Crystal, Symmetry, System, lab value, Method, Remark, Result
zinc-blende Si0.5Ge0.5, -, "Cu incorporated on the Si sublattice, on 1 of 27 sublattice sites", -, DFT-LDA, doubtful, net spin moment of the cell 0.001 μB; largest spin moment on one atom 0.000 μB
monoclinic Sr2Pt2Sn, "C2/c, #15", -, -, rev-vdW-DF2, doubtful: it includes the strain energy of another functional's geometry, formation energy -0.83 eV/atom
monoclinic ordered Ga0.6Al0.4As, "Cm, #8", -, "Ga0.6Al0.4As (alloy, F-43m): band gap = 1.92 eV (film, 296 K, band-edge photoluminescence peak energy, composition by AES)", GW (G0W0 from PBEsol), -, calculated widest gap near the Fermi level 1.706 eV; calculated gap between filled and empty levels 1.706 eV
rhombohedral SrLa2HfO6, "R3, #146", -, -, r2SCAN meta-GGA, -, lattice constant a 6.015 Å; lattice constant c 15.21 Å